Simulation summary

AlMe2Cl adsorbed on bare anatase TiO2(001), coverage 0.78 per nm², reacted: split into AlCH3Cl (on O and Ti) and CH3 (on Ti), 1 Al-C bond opened
functional: ωB97M-V//r²SCAN+rVV10
remark: not checked against measurements; the real surface's reconstruction is left out; counts from the monomer, though the vapour can be largely dimers; other products may be lower
reactive adsorption energy from the gas (negative if exothermic): -4.12 eV

cubic InP [F-43m], phosphorus self-interstitial (P_i), charge +2, spin 1/2, about C3v symmetry, nucleus: In with 4 P at 2.53 to 2.75 Å, 5.04 Å from the atom with the most spin, mean of 3 alike
functional: HSE06 hybrid DFT
remark: this charge is never the stable one; the isotropic part lacks core polarization
isotropic ¹¹⁵In hyperfine coupling a: 10.5 MHz
axial ¹¹⁵In hyperfine coupling b (A∥ = a + 2b): 2.47 MHz

an adlayer of NH3 on Ni/Si-terminated NiSi(010) (axes b < a < c), 1.16 nm² cell
functional: rev-vdW-DF2
work function (6.9 per nm²): 2.20 eV
mean Bader charge per adsorbate (6.9 per nm²): -0.11 e

amorphous SiOCN with 11 at.% H (Si40O40N18C10H14 model), reaction Si-C + HF → Si-F + H-C of one molecule with one Si-C bond, at one 1.88 Å bond picked as typical, with the attacked Si bonded to 2 O, 1 N and 1 C, and the leaving C to 2 H and 2 Si at angles of 106°, 106° and 129° to the bond, with the molecule beside it, before it reacts
functional: r²SCAN+rVV10
remark: the glass is a bond-switching model
distance from the attacked Si to the leaving C: 1.88 Å
distance from the attacked Si to the molecule's F: 3.24 Å
distance from the molecule's F to the transferred H: 0.96 Å
distance from the leaving C to the transferred H: 3.78 Å

bare Rh(111), surface Rh atom (bonded to 9 Rh, and to F of the adsorbate; level with the adsorbate-free surface's top heavy atom; one of 5 alike) beside reacted SF6 (split into F3S (on Rh) and 3 × F (on Rh)), coverage 1.01 per nm²
functional: RPBE ΔSCF on r²SCAN+rVV10 geometries
remark: its lab check passed, but had no case like this; other products may be lower
core-level Rh 3d5/2 binding energy (from the Fermi level, calibrated to one measured line): 306.84 eV
core-level Rh 3d5/2 binding-energy shift (relative to the substrate's own line): -0.38 eV

bare wurtzite ZnO(10-10), etch step CH3F(g) → CH3 (on 1 O) + F (on 2 Zn) (CH3F breaking its C-F bond), 1.34 nm² cell
functional: rev-vdW-DF2//r²SCAN+rVV10
remark: not checked against measurements
activation barrier (from the adsorbed state): 1.66 eV
transition-state energy (relative to the separated reactants): 1.18 eV
reverse barrier: 2.55 eV

the reaction HiPr-amd* → iPr-amd* + H* on Al-terminated θ-CuAl2(001), HiPr-amd: N,N'-diisopropylacetamidine, iPr-amd: N,N'-diisopropylacetamidinate
functional: RPBE//rev-vdW-DF2
remark: not checked against measurements
reaction energy (each species adsorbed separately): -0.58 eV

Q³ α-cristobalite SiO2(101) surface (4.9 SiOH nm⁻²), band of the S-H stretch of SH bonded to Hf (one mode per cell) at the reacting site after the step O-HfCl3* + H2S → O-HfCl2(SH)* + HCl (earlier: HfCl4 binds at O-H and loses Cl as HCl), 1.6 nm² supercell
functional: rev-vdW-DF2
remark: not checked against measurements; the product may have lower forms
infrared intensity (per cell, field normal to the surface): 0.1 km/mol

β-Si3N4 (0001) facet functionalized with NH2 at 6.0/nm² and NH at 6.0/nm², surface N atom (bonded to Si, and to Mo of the adsorbate; accepting an H bond from N; level with the adsorbate-free surface's top heavy atom) beside the adsorbed product of the step N-H* + MoCl5 → N-MoCl4* + HCl, 0.67 nm⁻² coverage
functional: HSE06 ΔSCF on r²SCAN+rVV10 geometries
remark: its lab check passed, but had no case like this; the product may have lower forms
core-level N 1s binding energy (from the vacuum level of the adsorbate-free surface, calibrated to one measured line): 401.22 eV
core-level N 1s binding-energy shift (relative to the substrate's own line): 0.79 eV

gaseous TiH4, name: titanium tetrahydride
functional: binary-encounter-Bethe (BEB) theory on Hartree-Fock orbitals with an ωB97M-V threshold
remark: not checked against measurements; Hartree-Fock's electronic state may differ from DFT's
total electron-impact ionization cross section at 100 eV: 5.65 Å²
total electron-impact ionization cross section at 200 eV: 4.37 Å²
total electron-impact ionization cross section at 500 eV: 2.53 Å²
total electron-impact ionization cross section at 1000 eV: 1.53 Å²

interstitial oxygen in amorphous InGaZnO4, at a site where it rests at charge 0 as a peroxide ion, with O bonded to In at 2.22 Å, and O bonded to Ga at 1.92 Å, Ga at 2.08 Å, In at 2.39 Å, Fermi level at the conduction band minimum, against ½O2
functional: HSE06 hybrid DFT
remark: a learned potential made the glass; not checked against measurements, and a related check on crystals missed; a single hole may be bound too weakly; one site in one model; includes a lasting rearrangement of the glass
formation energy (charge -1): 0.27 eV

single hydrogen atom at an oxygen vacancy site in amorphous In-Ga-Zn oxide, cation ratio In:Ga:Zn = 1:4:1, q = +1, d(H–Ga) = 1.59 Å, 1.99 Å, d_min(H···O) = 2.46 Å
functional: r2SCAN meta-GGA
remark: a learned potential made the glass; this method's wavenumbers just missed their lab check
highest harmonic wavenumber of H: 1841 cm-1
Bader charge of H: -0.47 e

Ir(CH2CHCH2)3 adsorbed on CH3C-precovered Ir(111) with 3.7 CH3C per nm², 1.61 nm² surface supercell
functional: rev-vdW-DF2
remark: this method missed its lab check on clean surfaces
adsorption energy (negative if bound): -0.75 eV

skutterudite-type NiSb3, cell and coordinates from the r²SCAN meta-GGA
functional: r²SCAN + Boltzmann transport with a constant relaxation time
remark: this method missed its lab check on Hall coefficients for a constant mean free path
ordinary weak-field Hall coefficient at 295 K (negative if electron-like): -3.76 ×10⁻¹⁰ m³/C

aqueous [VOF(OH)(H2O)3]⁺, octahedral, singlet
functional: B3LYP-D4/C-PCM with 12 explicit outer waters
mean bond length from V to F: 1.822 Å
mean bond length from V to oxo: 1.572 Å
mean bond length from V to hydroxide: 1.751 Å
mean bond length from V to water: 2.155 Å
number of hydrogen bonds donated to the outer waters: 7
number of hydrogen bonds accepted from the outer waters: 3

clean W(110), methoxo(methyl)bis(methylcyclopentadienyl)hafnium adsorbed on a full inhibitor layer of butanal (bound by butanal → C4H7O* + ½ H2; 4.0 per nm²), 1.48 nm² supercell, gas pressure 10 Pa
functional: transition-state theory on r²SCAN+rVV10
remark: not checked against measurements; with estimated vibrations
log10 of the equilibrium fractional coverage by the intact molecule, ignoring reactions (250 °C): -8.3

amorphous In-Ga-Zn oxide (In:Ga:Zn = 5:1:6), Zn atom (bonded to 5 O; 3.86 Å from the defect) at an O vacancy (charge +2; the missing O was bonded to 2 In and 2 Zn; nearest metals In at 2.2 Å, Zn at 2.2 Å, Zn at 2.2 Å, In at 2.3 Å and Zn at 3.6 Å)
functional: LAK on r²SCAN geometries
remark: such values missed their lab check; a learned potential made the glass; includes a lasting rearrangement of the glass
quadrupole coupling C_Q of ⁶⁷Zn: -21.2 MHz

amorphous In-Ga-Zn oxide (In:Ga:Zn = 1:3:6), Ga atom (neighbours O at 1.85, 1.88 and 1.90 Å; nearest metal In at 3.06 Å; 2.57 Å from the defect) with the most spin in its sphere at an O vacancy holding one H (charge 0; as H on metal; the missing O was bonded to 2 In, 1 Ga and 1 Zn; nearest metals In at 1.9 Å, Zn at 2.0 Å, Ga at 2.6 Å, In at 2.6 Å and Zn at 3.0 Å)
functional: HSE06 on r²SCAN geometries
remark: not checked against measurements; a learned potential made the glass; this method's Ga and In couplings were 30 to 70% too small in two measured radicals; the isotropic part lacks core polarization; this form is never the stable one in HSE06
isotropic ⁶⁹Ga hyperfine coupling: 2693 MHz
principal ⁶⁹Ga hyperfine value (smallest in size): 2615 MHz
principal ⁶⁹Ga hyperfine value (middle in size): 2618 MHz
principal ⁶⁹Ga hyperfine value (largest in size): 2846 MHz

NH2N* dissociation into NH2* and N* on the N-terminated ε-TaN(10-11) surface
functional: rev-vdW-DF2
remark: this method missed its lab check
activation barrier from the adsorbed reactant: 0.40 eV

amorphous multicomponent oxide with In, Ga and Zn cations in a mole ratio of 1:2:1, O atom (bonded to 2 Ga and 1 Zn; 3.82 Å from the defect) at an O vacancy holding one H (charge +1; as H on metal; the missing O was bonded to 3 Ga; nearest metals Ga at 1.9 Å, Ga at 2.3 Å, Ga at 2.3 Å, Zn at 2.5 Å and Ga at 3.4 Å)
functional: r2SCAN meta-GGA
remark: such values missed their lab check; a learned potential made the glass
quadrupole coupling C_Q of ¹⁷O: 4.84 MHz
field-gradient asymmetry η: 0.50

gaseous HBr, name: hydrogen bromide
functional: B2GP-PLYP-D3(BJ)//ωB97X-D3(BJ)
remark: not checked against measurements; the ion is at best metastable
adiabatic electron affinity (the anion is in loosely held pieces): -0.18 eV
anion vertical detachment energy (the anion is in loosely held pieces): 2.53 eV

clean TiN(100), reaction Mo(cht)(CO)3 → Mo(cht)(CO)2* + CO* (Mo(cht)(CO)3 = tricarbonyl(cycloheptatriene)molybdenum) at a full inhibitor layer of butylphosphonic acid (bound by BuPO3H2 → PC4H10O3* + ½ H2; 5.6 per nm²), 1.78 nm² supercell, gas pressure 10 Pa
functional: transition-state theory on optB88-vdW//r²SCAN+rVV10
remark: not checked against measurements; a surface atom is drawn up, over an unknown barrier; from a constrained structure, not a true saddle; its electronic state is in doubt; with estimated vibrations
Arrhenius activation energy of the reaction from the adsorbed state (250 °C): 9.03 eV
log10 of the rate constant of the reaction from the adsorbed state in s⁻¹ (250 °C): -76.2
log10 of the reaction probability per collision (250 °C): -89.7

Mo(110) with adsorbed SiH2Br
functional: RPBE//rev-vdW-DF2
remark: the same calculation in rev-vdW-DF2 missed its lab check; some starts fell apart, so it may be short-lived
formation energy (against SiH4(g), HBr(g) and H2(g)): -2.34 eV

the gas-phase reaction RhCl(PF3)2 + H2 → RhH(PF3)2 + HCl
functional: transition-state theory on CCSD(T)//ωB97M-V
remark: not checked against measurements; the saddle lies below the separated products; oxidative addition wasn't searched
log10 of the rate per molecule in s⁻¹ under 100 Pa of the co-reactant (200 °C): -1.3
log10 of the rate per molecule in s⁻¹ under 100 Pa of the co-reactant (300 °C): 0.4
log10 of the rate per molecule in s⁻¹ under 100 Pa of the co-reactant (400 °C): 1.6